At the HSE06 on r2SCAN geometries level, a knocked-on gallium atom in cubic GaSb [F-43m] (7.57 eV PKA bonded to 4 Sb, 144-atom supercell, 0 K, recoil along [0.27 -0.77 1], 48° from the direction to a bonded neighbor, impact parameter 1.1 Å relative to the Ga atom 4.2 Å ahead, single trajectory) (remark: not checked against measurements) shows a stored energy of the relaxed damage of 4.66 eV.